We ran r2SCAN, for the best-conducting or the mean polarisation on Sc2GeSi2 in Pmmn and found that its first plasmon energy Ep (best-conducting or mean polarisation) is 16.60 eV.
When RbKNa in Imma is calculated with r2SCAN+rVV10, the ΔHf is 0.02 eV/atom.